Computed values

Within SevenNet-l3i5 (machine-learned potential), Pb5C4Ge [R3m] (remark: doubtful: it includes the strain energy of another functional's geometry) is found to have an E$_{form}$ of 1.29 eV per atom.